Simulation summary

CsCu2ClF5 [Cc] by r2SCAN -> volume 16.5 Å³/atom